DFT results

Within r2SCAN+U+V (U and V by linear response), VS3 (P21/m) (element: V) is found to have a r2SCAN+U+V max. site moment of 1.92 Bohr magnetons. Within r2SCAN+U+V (U and V by linear response), olivine LiCoAsO4 (element: Co) is found to have a r2SCAN+U+V max. site moment of 2.65 Bohr magnetons.